Compound	Symmetry	Case	Functional	Mean distance from P to 3 Ga neighbours (for the defect's P) [Å]
wurtzite GaN	P63mc	Ca on Ga's site next to P on N's site, charge 0, C3v symmetry	HSE06 at r2SCAN's lattice	2.216